## isolated system of one neutral cobalt atom and one neutral bismuth atom, lowest potential curve found, separated-atom asymptote set to zero
scalar-relativistic PBE0 results
remark: not checked against measurements; lacks spin-orbit coupling, which matters here
pair interaction energy at an interatomic distance of 1.6 Å: 13.37 eV
pair interaction energy at an interatomic distance of 1.8 Å: 4.331 eV
pair interaction energy at an interatomic distance of 2 Å: 0.574 eV
pair interaction energy at an interatomic distance of 2.2 Å: -0.925 eV

## isolated system of one neutral fluorine atom and one neutral cesium atom, lowest potential curve found, separated-atom asymptote set to zero
scalar-relativistic CCSD(T) results
remark: not checked against measurements
pair interaction energy at an interatomic distance of 0.2 Å: 8869.3 eV
pair interaction energy at an interatomic distance of 0.25 Å: 5462.8 eV
pair interaction energy at an interatomic distance of 0.3 Å: 3618.8 eV
pair interaction energy at an interatomic distance of 0.35 Å: 2526.3 eV
pair interaction energy at an interatomic distance of 0.4 Å: 1804.3 eV
pair interaction energy at an interatomic distance of 0.45 Å: 1305.5 eV